At the DFT-PBEsol level, MnCoZn2 (#139) shows a K0 of 145 GPa. At the WC level, ordered In0.6Al0.4As (#160) (remark: doubtful: it includes the strain energy of another functional's geometry) shows an E_form of -0.29 eV atom⁻¹. At the optB88-vdW level, anatase-type zirconia shows a conduction-band effective mass of 0.62 m_0. At the DFT-r2SCAN level, MgCd4S3Te2 (#160) shows a volume per atom of 28.8 Å³ per atom. At the GW (G0W0@r²SCAN) level, Si6H22N2O6P2 (#14) shows a calculated band gap of 6.48 eV. According to v2-sregTM, Y2Hg2In (#127) has an average DOS within approximately ±0.2 eV of the Fermi level of 0.618 states/eV per atom. At the DFT-r2SCAN level, LaZr2Sn (#63) shows a K0 of 66 GPa. According to DFT (LDA), HfZr2C2 (#156) has an average DOS within approximately ±0.2 eV of the Fermi level of 0.255 states/eV per atom.